First-principles data

| Formula | Symmetry | System | Functional | Remark | Result | experiment |
|---|---|---|---|---|---|---|
| K2IrF6 | P-3m1 | neutral F vacancy, 27-atom cell | DFT (r2SCAN) | - | net spin moment of the cell 2 μB; largest spin moment on one atom 0.509 μB | - |
| wurtzite MgTe | P63mc | Ge substituting for Te, 1 in 18 | PBE0 | doubtful: differences from other cells or methods may come from unequal k-meshes, smearings or other settings | calculated widest gap near the Fermi level 1.540 eV; calculated gap between filled and empty levels 1.540 eV | undoped MgTe (β, wurtzite, P63mc): band gap = 3.49 eV (direct) |
| (0001) Ir2In3 surface | P-3m1 | 22.0 Å thick | optB86b-vdW | - | density of states within about 0.2 eV of the Fermi level 0.558 states/eV per atom | - |
| (010) TaNbCo2 surface | P21/m | 7.8 Å thick | DFT (r2SCAN) | - | density of states within about 0.2 eV of the Fermi level 0.895 states/eV per atom | - |
| Sc3Pt7Si4 | P-1 | - | DFT (PBEsol) | - | density of states within about 0.4 eV of the Fermi level 0.460 states/eV per atom | - |
| V2MoO6 | P42/mnm | - | HISS | doubtful: the run may have ended in a false, metastable or unconverged electronic or spin state | calculated band gap 0.25 eV | - |
| Zr2TiAl | Fm-3m | (110) surface, 7.2 Å film | DFT (LDA) | doubtful: it includes the strain energy of another functional's geometry | surface energy 1.89 J/m2 | - |
| BaAg2BiAs | P4/nmm | point defect Sr(Ba), 1 in every 8 substituted | hybrid DFT (HSE06) | - | density of states within about 0.4 eV of the Fermi level 0.207 states/eV per atom | - |
| LaScAl2 | P4/mmm | (110) surface, 5.0 Å film | hybrid DFT (HSE06) | - | work function 2.94 eV | - |
| G-phase Ti6Co7Al16 | - | point defect Ru(Co) (site 1 of 2), 1 in every 7 substituted | optB88-vdW | - | density of states within about 0.4 eV of the Fermi level 0.775 states/eV per atom; spin polarisation near the Fermi level -4.46 %; net spin moment of the cell 1.563 μB; largest spin moment on one atom 0.140 μB | - |
| LiUFe4P4 | Cmmm | point defect S(P) (site 1 of 2), 8.33% S substitution | DFT (r2SCAN) | - | lattice constant a 5.326 Å; lattice constant b 9.131 Å; lattice constant c 5.315 Å; mean distance from the doped site to its 5 nearest neighbours 2.221 Å; change in volume per atom 0.128 % | - |
| Pt7Pd2 | P-31m | - | DFT (r2SCAN) | - | lattice constant a 4.810 Å; lattice constant c 6.818 Å; density 19.19 g/cm³; mean distance to the nearest neighbour 2.770 Å; shortest distance between two atoms 2.770 Å | - |
| La5PdCu2 | Fmmm | point defect Au(Pd), 1 in every 4 substituted | HISS | - | density of states within about 0.4 eV of the Fermi level 0.961 states/eV per atom | - |
| Au2Cu8Ge | - | (100) film, about 13 Å thick (on the ordered crystal's own axes), with Pt for the outermost Au | DFT (LDA) | - | density of states within about 0.2 eV of the Fermi level 0.344 states/eV per atom | - |
| Mg3In2Ge3N8 | P-4 | point defect Sb(Ge) (site 2 of 2), 1 in every 6 substituted | DFT (PBEsol) | - | calculated widest gap near the Fermi level 0.950 eV; calculated gap between filled and empty levels 0.000 eV | - |
| Cu2HgSnSe3Te | Cm | neutral point defect Hg(Sn), 32-atom supercell, referenced to the pure elements | MACE-MPA-0 (machine-learned potential) | - | formation energy 0.82 eV | - |